## interstitial H near the Si(111)/Si₃N₄ interface, distance to interface 1 = 0.6 Å, in a-Si₃N₄, CN(N) = 1 at q = +1, CN(Si) = 1 at q = -1
TASK results
remark: one site in one model; shallow levels aren't counted
q(E_F = E_VBM), Si: 1 e
equilibrium defect charge for the Fermi level at E_C of Si: -1 e

## interstitial H near the interface of HfO2/SiO2 on Si(001), 1.3 Å into the amorphous SiO2 from interface 1, the upper (001) face of Si against SiO2, bonded to 1 Si at charge +1, bonded to 1 Si at charge -1
HISS results
remark: one site in one model; shallow levels aren't counted; its rebonding leaves an atom further out short of a bond
q(E_F = E_VBM), Si: 1 e
equilibrium defect charge for the Fermi level at E_C of Si: -1 e

## interstitial O near the Si(001)/Si₄O₅N₂ interface, 2.7 Å into amorphous Si₄O₅N₂ from interface 1, bonded to 1 N + 1 Si at charge 0 and to 2 Si at charge -2
r2SCAN results
remark: one site in one model; shallow levels aren't counted
q(E_F = E_VBM), Si: -1 e
equilibrium defect charge for the Fermi level at E_C of Si: -2 e

## interstitial H near the interfaces of ZrO₂ over SiO₂ on Si(001), interface 3 (2nd SiO₂/ZrO₂) + 1.4 Å into a-ZrO₂, 1 O bonds at charge +1, 2 Zr bonds at charge -1
HISS results
remark: one site in one model; shallow levels aren't counted
q(E_F = E_VBM), Si: 1 e
equilibrium defect charge for the Fermi level at E_C of Si: -1 e

## Si-Si + Cl complex at a regular bond near the nitrided SiO₂/Si(001) interface, Si side of interface 1, d = 1.2 Å
HSE06 results
remark: one site in one model; shallow levels aren't counted
q(E_F = E_VBM), Si: 1 e
equilibrium defect charge for the Fermi level at E_C of Si: -1 e